- Ru3NaO8 in P-3m1, No. 164: DFT-r2SCAN ρ_calc 5.03 g/cm3, decomposition energy ΔE_d (compound minus competing phases) 148 meV atom⁻¹, cohesion energy 4.60 eV atom⁻¹
- Zr3Nd2N3 in P3m1, No. 156: DFT-r2SCAN (remark: 4f moments left out; the magnetic order is undecided) net magnetization 0.05 Bohr magnetons per atom
- VCr4CuOS7 in R3m, No. 160: DFT-r2SCAN maximum magnetic moment on an individual atom 2.78 μB, magnetization 0.67 T, E(lowest non-FM order) − E(FM) 22 meV per magnetic atom
- PtGeSe in Pmn21: r²SCAN+rVV10 ρ_calc 10.13 g/cm3, cohesion energy 4.89 eV atom⁻¹, DOS at E_F 0.033 per eV per atom [observed: PtGeSe (orthorhombic, Pca21): density = 10.52 g/cm³ (X-ray density)]
- NbOsO4 in I41md, No. 109: DFT-r2SCAN ρ_calc 8.55 g/cm3, decomposition energy ΔE_d (compound minus competing phases) 81 meV atom⁻¹, cohesion energy 6.32 eV atom⁻¹, DOS at E_F 0.08 per eV per atom
- CrTmGe in P-6m2, No. 187: DFT-r2SCAN (remark: 4f moments left out) maximum magnetic moment on an individual atom 3.46 μB, magnetization 0.00 T, Fermi-level spin polarization magnitude 0.00 %, E(lowest non-FM order) − E(FM) -257 meV per magnetic atom
- GaFeIr2 in Fm-3m, No. 225: DFT-r2SCAN ρ_calc 15.47 g/cm3, decomposition energy ΔE_d (compound minus competing phases) -23 meV atom⁻¹, cohesion energy 5.79 eV atom⁻¹, DOS at E_F 0.52 per eV per atom
- IrTl6O12(0001) slab in R-3, No. 148: DFT-r2SCAN electron work function 6.17 eV
- Ni2SnRuO6 in P-1: r²SCAN+U+rVV10 ρ_calc 6.79 g/cm3, decomposition energy ΔE_d (compound minus competing phases) 79 meV atom⁻¹, DOS at E_F 0.09 per eV per atom
- TiCrO4 in I-4, No. 82: r²SCAN+U maximum magnetic moment on an individual atom 1.77 μB, magnetization 0.39 T, E(lowest non-FM order) − E(FM) 13 meV per magnetic atom
- Rh2O3(II)-type Fe2O3 in Pbcn: r²SCAN+U maximal altermagnetic spin-splitting energy 0.27 eV, average altermagnetic spin splitting 0.047 eV, E(lowest non-altermagnetic order) − E(lowest altermagnetic order) 32.2 meV per magnetic atom
- Ni3ScH in P63/mmc, No. 194: DFT-r2SCAN bulk modulus 164 GPa
- In2Ga3N5 in C2: DFT-r2SCAN net magnetization 0.00 Bohr magnetons per atom
- PdNi6Co in Fm-3m, No. 225: DFT-r2SCAN net magnetization 0.83 Bohr magnetons per atom
- Th2TeS in P63/mmc, No. 194: r²SCAN+rVV10 bulk modulus 97 GPa
- RhV in Pm-3m, No. 221: DFT-r2SCAN ρ_calc 9.17 g/cm3, decomposition energy ΔE_d (compound minus competing phases) 145 meV atom⁻¹, cohesion energy 5.35 eV atom⁻¹, DOS at E_F 1.08 per eV per atom
- Ni3CoScAs4 in Pm, No. 6: r²SCAN+rVV10 theoretical band-gap energy 0.00 eV
- PdScAs in F-43m, No. 216: DFT-r2SCAN net magnetization 0.00 Bohr magnetons per atom
- Sr2SmMgN3 in C2/m: DFT-r2SCAN (remark: 4f levels left out) theoretical band-gap energy 1.02 eV
- YCo2Cu in R-3m: DFT-r2SCAN atomic volume 14.9 Å3/atom
- α-Rh2O3: DFT-r2SCAN bulk modulus 251 GPa
- Ti2WO7 in P21/c, no spin: r²SCAN+rVV10 theoretical smallest valence-to-conduction band separation at the same k-point 2.40 eV
- NiF4 in C2/m, No. 12: r²SCAN+U+rVV10 (remark: the magnetic order is undecided) net magnetization 0.20 Bohr magnetons per atom
- Ag2Fe4S7 in P21: DFT-r2SCAN bulk modulus 37 GPa
- RuSr3LiO6 in R-3c, No. 167: DFT-HSE06 theoretical band-gap energy 2.93 eV
- In3CuSb2Te2 in P-4m2, No. 115: r²SCAN+rVV10 net magnetization 0.00 Bohr magnetons per atom
- TcMoBr7 in P21/m, No. 11: r²SCAN+rVV10 ΔE_f -0.65 eV atom⁻¹
- CaC2 in P-1: DFT-r2SCAN r2SCAN high-frequency relative permittivity 7.36
- Au2Zn3F12 in P-1, No. 2, ISPIN = 1: DFT-r2SCAN ΔE_f -1.85 eV atom⁻¹
- BiCdLi in Pnma, No. 62: r²SCAN+rVV10 rigidity modulus 9 GPa, elastic modulus 26 GPa
- IrLi2TeSe5 in Pmn21, No. 31: DFT-r2SCAN theoretical band-gap energy 0.00 eV
- PdSi3 in Cmc21, No. 36: DFT-r2SCAN ρ_calc 4.47 g/cm3, decomposition energy ΔE_d (compound minus competing phases) 55 meV atom⁻¹, cohesion energy 4.73 eV atom⁻¹, DOS at E_F 0.07 per eV per atom